Ta₂Pd₃ (#69) | PBEsol+DMFT | highest long-lived on-site d-electron moment in the paramagnetic (PM) phase: 0.025 Bohr magnetons | largest instantaneous d-shell moment m_inst: 0.826 Bohr magnetons | m*/m_band: 1.013
BaRhSi3 (Fmm2) | PBEsol+DMFT | highest long-lived on-site d-electron moment in the paramagnetic (PM) phase: 0.020 Bohr magnetons | largest instantaneous d-shell moment m_inst: 1.115 Bohr magnetons | m*/m_band: 1.024